HSE06 run on TlInO2(OH)2 [Pm] (remark: or more) finished: minimum vertical separation between the two lowest conduction bands near the CBM (HSE06) = 3 eV, smallest HSE06 direct gap between the first and second conduction bands near the band edge (up to 5 eV) = 5.00 eV
HSE06 run on monoclinic ordered In₀.₈Ga₀.₂N [No. 4] (remark: or more) finished: minimum vertical separation between the two lowest conduction bands near the CBM (HSE06) = 3 eV
HSE06 run on pyrochlore Ge₂O₇Tl₂ (remark: or more) finished: minimum vertical separation between the two lowest conduction bands near the CBM (HSE06) = 3 eV
HSE06 run on orthorhombic ordered In₀.₇₅Ga₀.₂₅N [No. 31], carriers: electrons (remark: or more) finished: minimum vertical separation between the two lowest conduction bands near the CBM (HSE06) = 3 eV